[MACE-MPA-0 (machine-learned potential)] La2YAl3O9 [P4/mmm], +0.75% biaxial strain in the (001) plane: volume = 11 Å³ per atom
[rigid-ion Morse (force field)] orthorhombic Sn3SiO8 [Cmmm, No. 65], +2% uniaxial strain along [001]: volume = 11 Å³ per atom